With HSE06 ΔSCF, we obtain for a Si atom (bonded to 4 O at 1.60 to 1.68 Å; 2.3 Å from the defect's centre; 2.9 Å into the amorphous SiO2 from the interface) at an O vacancy (charge +2; 4.6 Å into the amorphous SiO2 from the interface) in a stack of orthorhombic Hf0.5Zr0.5O2(100) on amorphous SiO2 (remark: atoms' shifts narrowly missed their lab check; one small model of the interface; the alloy is an ordered stand-in; atoms move off their sites; the frozen core made Si's shifts 12% too large in test molecules) a Si 2p core-level shift relative to the same atom in the defect-free structure of 0.53 eV. With optB88-vdW//rev-vdW-DF2, we obtain for the dissociation of adsorbed MoO(NH)Cl4 into adsorbed MoO(NH)Cl3 and Cl on Mo/N-terminated β-Mo2N(001) (remark: the same calculation in rev-vdW-DF2 missed its lab check) an activation barrier relative to the adsorbed reactant of 0.02 eV. Calculations on gaseous BBr3(SMe2)⁺ (doublet, in loosely held pieces, cation of: tribromo(dimethyl sulfide)boron) with ωB97X-D3(BJ) (remark: DFT may falsely share the charge between the ion's pieces) yield a shortest d(B–Br) of 1.859 angstrom and a B–S interatomic distance of 3.733 angstrom. Calculations on Rh8Ca3B6 [Fmmm] (structure optimized with r2SCAN, axes chosen so that c > b > a) with r2SCAN + Boltzmann transport with a constant mean free path (remark: this method missed its lab check) yield an apparent carrier density 1/(e·abs(⟨RH⟩)) at 295 K of 1.80 ×10²² cm⁻³ and a 295 K Hall mobility per nm of MFP of 1.63 cm²/(V s). Calculations on the ring-opening step cyclo[CCCH(O)CHCH]* -> CCHCHCH(C)O* on the Ru(10-11) surface with RPBE//rev-vdW-DF2 (remark: not checked against measurements) yield a ΔE of reaction with adsorbates at infinite separation of -0.78 eV. With PBE0-D3(BJ), we obtain for gaseous MoCl5 a dipole moment (magnitude) of 0.82 D, a highest occupied molecular orbital (HOMO) level of -7.73 eV, a calculated frontier orbital energy gap of 2.44 eV, a zero-point energy of 17.7 kJ/mol and a S°(298 K) of 401 J/(mol K). Calculations on gaseous [BH2(NEtMe)]2 with PBE0-D3(BJ) yield a total dipole moment of 0.27 D, an energy of the highest-lying occupied molecular orbital of -7.43 eV, a calculated E_LUMO − E_HOMO of 7.27 eV, a ZPE of 716.5 kJ/mol, a S°(298 K) of 438 J/(mol K) and a wavenumber of the strongest IR-active mode in the harmonic approximation of 2539 cm-1. Calculations on the band of the S-H stretch of SH2 bonded to Zn (mixed with the S-H stretch of SH bonded to Zn; the highest in wavenumber of 6 such; one mode per cell) on H2S/zb-ZnS(110) (one molecule per top-layer Zn, 1/3 dissociated into SH and H) (1.2 nm² surface cell) with r2SCAN+rVV10 yield a harmonic normal-mode frequency of 2644 cm-1, an anharmonic vibrational frequency in the Morse approximation of 2539 cm-1 and a harmonic frequency ω of the deuterated analog (D for H) of 1898 cm-1. Calculations on K(i) migration in germanium (path: the lowest for long-range travel, charge +1) with r²SCAN (remark: this method missed its lab check) yield an activation volume for migration (positive when the barrier increases with pressure) of 4.5 Å³, a dE_m/dε for in-plane biaxial strain, (001) plane (ε > 0 in tension) of -26 meV/%, a minimum strain derivative of the migration barrier over orientations, uniaxial stress along [110] (tensile strain positive) of -75 meV/% and a highest change in migration barrier per unit tensile strain over all orientations, uniaxial stress along [110] of 49 meV/%. Calculations on an ordered monolayer of the thiol C6H6S (R-SH → RS* + ½ H2, R = phenyl) on bare (100)-oriented TiN surface (molecules packed at 4.48 per nm², 2 to a cell) with rev-vdW-DF2 (remark: this kind of calculation missed its lab check; such tilts were far too large) yield a mean chain tilt from the substrate normal of 44.5 °. With PBEsol on r2SCAN+rVV10 geometries, we obtain for a shorted FeCAP made of (001)-oriented Pca21 Hf0.5Zr0.5O2 and Pt(110) electrodes (8 cation layers thick, ordered alloy, fcc Pt strained to match the film, abrupt interfaces, single domain, polarization relative to cubic fluorite) (remark: not checked against measurements; the electrode is strained by up to 5.7%; an electrode reconstructed) an electric field in the film perpendicular to the interfaces (positive in the polarisation direction) of 2.6 MV/cm. With HSE06 ΔSCF, we obtain for a Zn atom (bonded to 4 O at 1.90 to 2.19 Å; 3.5 Å from the defect's centre; 0.4 Å into the amorphous InGaZn4O7 from the interface) at an O vacancy with added 2 H (charge +4; 1.6 Å into the amorphous Al2O3 from the interface) in a stack of amorphous Al2O3 on amorphous InGaZn4O7 (remark: atoms' shifts narrowly missed their lab check; one small model of the interface; includes a wider rearrangement of the stack; atoms move off their sites; the passivant doesn't stay bonded at the defect) a Zn 2p XPS peak shift toward higher binding energy from the average position inside the amorphous InGaZn4O7 before the defect is introduced of 2.07 eV. With r²SCAN, we obtain for layered hexagonal AlN doped with 8.33 cat% In, held flat (on a wurtzite-phase (0001) template at -3% epitaxial strain, single quasirandom Al44In4N48 supercell) (remark: not checked against measurements) a lattice parameter a of 3.048 angstrom and a c of 5.092 angstrom. Calculations on an O atom (neighbours Zn at 1.87 Å (which has 4 O), In at 2.08 Å (6 O), In at 2.20 Å (6 O); 2.63 Å from the defect) at an O vacancy (charge +1; the missing O was bonded to 1 In and 3 Zn; nearest metals In at 1.8 Å, Zn at 1.9 Å, Zn at 2.2 Å, Zn at 2.6 Å and Zn at 3.3 Å) in amorphous indium-zinc oxide (1:1 In:Zn) with r²SCAN (remark: not checked against measurements; a learned potential made the glass; it may ionize in a larger cell; this form is never the stable one in HSE06) yield a ¹⁷O isotropic hfcc of -47.6 MHz, a ¹⁷O HFC tensor principal value of least magnitude of -37.0 MHz, an intermediate-magnitude ¹⁷O A-tensor principal component of -37.1 MHz and a largest-magnitude principal value of the ¹⁷O hyperfine tensor of -68.6 MHz. Calculations on a surface Ru atom (bonded to 6 Al and 4 Ru, and to F of the adsorbate; level with the adsorbate-free surface's top heavy atom) beside reacted XeF2 (split into Xe (on Ru), F (on Al) and F (on Al and Ru)) on RuAl(110) (clean surface) (coverage = 1.00/nm2) with r2SCAN+rVV10 (remark: other products may be lower) yield a shortest Ru–Al bond length of 2.49 angstrom, a largest bond length d(Ru–Al) of 2.72 angstrom, a min. Ru-Ru bond distance of 2.77 angstrom, a length of the longest ruthenium–ruthenium bond of 3.19 angstrom and an interatomic distance of the Ru-F bond (substrate to adsorbate) of 2.41 angstrom. With ωB97M-V//r2SCAN+rVV10, we obtain for the etch step (*O)3Si(OH) + HF(g) → (*O)3SiF + H2O(g) (HF replacing OH) on α-cristobalite SiO2(101) with 4.9 single Si-OH groups per nm² (1.63 nm² supercell) (remark: r2SCAN+rVV10 missed its lab check on barriers) an intrinsic activation energy (relative to the adsorbed reactant) of 1.26 eV, an ETS − E_separated reactants of 0.66 eV and a reverse barrier from the adsorbed products of 1.24 eV. Calculations on an In atom (bonded to 4 O; 3.66 Å from the defect) at interstitial H (charge +1; as a hydroxyl; nearest metals Zn at 2.4 Å, Zn at 2.5 Å, Zn at 2.7 Å, In at 3.1 Å and Ga at 3.4 Å) in low-density a-InGaZnO4 (ρ = 5.53 g/cm³) with r²SCAN (remark: such values missed their lab check, which had only other elements; a learned potential made the glass; includes a lasting rearrangement of the glass) yield a QCC C_Q for In-115 of -251 MHz and an electric field gradient asymmetry parameter of 0.47. Calculations on a free-standing (0001) film of 6 cation layers cut from hexagonal (P-3m1) La2O3 (indexed on a 3.9 × 3.9 × 6.1 Å cell, bare) with one-shot HSE06 on r2SCAN+rVV10 orbitals and geometries (remark: not checked against measurements; the k-mesh can miss a band edge) yield an ionisation energy (mean of both faces) of 6.43 eV, a χ (mean of both faces) of 0.97 eV and a calculated Eg (counting any surface states) of 5.46 eV. With LDA, we obtain for wurtzite-type Al0.75Sc0.25N containing Zr at 12.5% of cation sites and charge-balancing cation vacancies at 4.17% of cation sites (zero pressure, one Al28Sc12Zr6N48 SQS, single-domain state) (remark: the same calculation in r2SCAN+rVV10 missed its lab check) a piezoelectric coefficient d33 of 37.6 pm/V, a piezoelectric coefficient d31 of -12.8 pm/V, a piezoelectric coefficient d15 of -1.7 pm/V and an effective thin-film piezoelectric constant d33,f, clamped in plane, along c of 18.79 pm/V. With HSE, we obtain for wurtzite AlN co-doped with Sr (8.33% of cation sites) and Ti (8.33% of cation sites) (0 GPa, Al40Sr4Ti4N48 quasirandom supercell, single configuration) (remark: not checked against measurements) a lattice parameter a of 3.193 angstrom and a c of 5.057 angstrom. With harmonic transition-state theory on r2SCAN+rVV10//rev-vdW-DF2, we obtain for Ir(CH2CHCH2)(CO)3* dissociation into Ir(CO)3* and CH2CHCH2* on Ir(111) (remark: the same calculation in rev-vdW-DF2 missed its lab check on barriers; a bond is so stretched that an adsorbate may be little more than its pieces; a ligand is bound by another atom than usual; it probably has a faster way to split) a log10 of the forward rate constant in s⁻¹ at 200 °C of 6.7, a log10 of the forward rate constant in s⁻¹ at 300 °C of 7.6 and a log10 of the forward rate constant in s⁻¹ at 400 °C of 8.3. Calculations on a hole-induced peroxide defect (self-trapped holes, net charge +2) in amorphous In-Ga-Zn oxide of atomic ratio In:Ga:Zn = 1:1:4 (Fermi level at the conduction band minimum, against the perfect film) with DD-PBE0 (remark: a learned potential made the glass; not checked against measurements, and a related check on crystals missed) yield a standard deviation over sites at the top of the valence band of the formation energy (charge +2) of 0.50 eV. Calculations on wurtzite AlN with Y on 8.33% of the cation sites ((0001) film at -3% biaxial strain, one quasi-random Al44Y4N48 cell) with LDA (remark: not checked against measurements) yield a stiffened longitudinal acoustic velocity along c of 10.46 km s⁻¹. Calculations on a stack of orthorhombic Hf0.5Zr0.5O2 between TiN(111) electrodes (interface no. 2) with r²SCAN (remark: one small model of the interface) yield a number of Ti-Hf bonds per unit area across the electrode/oxide interface of 1.9 per nm², a mean electrode-to-oxide Ti-Hf bond length of 3.35 angstrom, a number of Ti-O bonds per unit area across the electrode/oxide interface of 22.6 per nm² and a mean electrode-to-oxide Ti-O bond length of 2.17 angstrom. With r²SCAN, we obtain for an O atom (bonded to 3 Ga; 3.14 Å from the defect) at an O vacancy (charge +2; the missing O was bonded to 1 In and 2 Ga; nearest metals Ga at 2.6 Å, In at 2.7 Å, Ga at 3.1 Å, Ga at 3.3 Å and Zn at 3.4 Å) in a-InGaZnO (In:Ga:Zn = 1:4:1) (remark: such values missed their lab check; a learned potential made the glass; includes a lasting rearrangement of the glass) a ¹⁷O C_Q of 6.60 MHz and an electric field gradient asymmetry parameter of 0.05. Calculations on the 180° domain wall on (010) in polar orthorhombic (Pca21) Hf0.875Ti0.125O2 (with the tetragonal pattern reversed and the polar layers in register, which is locally Pbca, one random arrangement of 168 sites) with r2SCAN+rVV10 yield an a-axis lattice parameter (single domain) of 5.211 angstrom, a lattice constant b (of a single domain) of 4.979 Å and a single-domain lattice constant c of 5.015 angstrom. With rev-vdW-DF2, we obtain for the reaction MoH2Cp2* → MoH2(Cp)* + (Cp)* on Mo(110) precovered with 4.6 H per nm² (supercell area of 1.75 nm²) (remark: this method missed its lab check on clean surfaces' barriers; the clean surface was searched harder than the layer; the clean surface's value is doubtful) a ΔETS relative to the clean surface (gas-phase reference for both) of 0.09 eV. With RPBE-D3//r2SCAN+rVV10, we obtain for NEt3 adsorbed on hydroxylated monoclinic ZrO2(-111), with 4.5 bridging OH per nm² (molecularly adsorbed at 0.75 per nm²) (remark: not checked against measurements) an electronic adsorption energy ΔE_ads, exothermic negative of -0.85 eV. Calculations on the four-layer cubic inclusion on (0001) in indium nitride [P63mc] (for the two interfaces together) with r²SCAN (remark: not checked against measurements) yield a fault energy per unit area of 168 mJ/m² and an unrelaxed fault energy of 172 mJ/m². Calculations on the reaction of [Ti(OH)4(H2O)2] with CH4N2O in water to give [TiO(CH4N2O)(OH)2(H2O)2] and H2O (ligand, in any protonation state: urea) with r2SCAN-D4/SMD//B3LYP-D4 with 12 explicit outer waters (remark: not checked against measurements, and ωB97M-V/SMD's mean absolute error on binding constants is 1.8 log units) yield a decimal logarithm of the equilibrium constant K at 25 °C of 2.3. With GGA-PBEsol, we obtain for a Mo monomer on Al(111) (prior to any reaction with the substrate) (remark: the same calculation in r2SCAN+rVV10 missed its lab check) an Eb = E_slab + E_atom − E_slab+atom of 3.65 eV. Calculations on off-center substitutional C at the Co site in cobalt monosilicide [P213] with r²SCAN (remark: not checked against measurements) yield a formation energy above that of the most favorable C site, at the Co-rich extreme where the formation energy of a native defect falls to zero of 2.73 eV, a formation energy above that of the most favorable C site, at the Si-rich extreme where the formation energy of a native defect falls to zero of 0.00 eV and an E_f − E_f,min for C sites at mid-range chemical potentials of 1.05 eV.